Computed values

Mg1 Pd1 Ti1 (P4/nmm), Nb replacing Ti, site fraction 1/8; optB88-vdW; density of states within about 0.4 eV of the Fermi level: 0.573 states/eV per atom
Al4 Co1 Ir2 (R-3m); DFT-HSE06; theoretical band gap: 0.00 eV
Cu1 In4 Pt2(10-11) (R-3m), 3.7 Å thick layer; DFT-r2SCAN; mean distance to the nearest neighbour: 2.654 Å; distance between the film's outermost nuclei: 1.858 Å; shortest distance between two atoms: 2.616 Å
Ag1 In5 Mg4 (P4/mmm), neutral In vacancy (site 3 of 3), supercell of 40 atoms; r2SCAN+D3(BJ)-ATM; density of states within about 0.4 eV of the Fermi level: 0.372 states/eV per atom